monoclinic copper antimony ditelluride [C2/m] by phonons at Γ and the response to a field (r²SCAN+rVV10) => static permittivity, as AMSET was given it 82.2, polar phonon's effective energy 16 meV
PdAu2Be3 [P4mm] by anisotropic Eliashberg theory in r²SCAN => superconducting temperature by anisotropic Eliashberg theory in r2SCAN 0.6 K
orthorhombic BiBrCdO2 [Pnma] by Meep, on r²SCAN with the gap of HSE06 => wire-grid extinction ratio at 193 nm 38.2 dB, wire-grid transmittance at 193 nm 25 %
willemite-type zinc germanate by HSE => magnetic moment 0.00 μB/atom